Simulation summary

compound	case	functional	DOS within ~0.4 eV of EF [states/eV per atom]
AlB2-type YB2	tantalum substituting for yttrium (TaY), sublattice concentration 1/8	WC	0.279